compound & symmetry & case & theory & result \\
\hline
ordered In$_{0.25}$Al$_{0.75}$As & #215 & bromine replacing arsenic, ordered alloy & r2SCAN meta-GGA & r$_{min}$(Br–Al), charge state q = 0 2.47 angstrom; Δr(Br) from the lattice site, q = 0 0.98 angstrom \\
YAG (Y3Al5O12) & Ia-3d & Br on O's site & HSE06 hybrid DFT & r$_{min}$(Br–Al), charge state q = +1 2.31 angstrom; Δr(Br) from the lattice site, q = +1 0.35 angstrom; r$_{min}$(Br–Al), charge state q = 0 2.30 angstrom; Δr(Br) from the lattice site, q = 0 0.29 angstrom; r$_{min}$(Br–Al), charge state q = -1 2.40 angstrom; Δr(Br) from the lattice site, q = -1 0.38 angstrom \\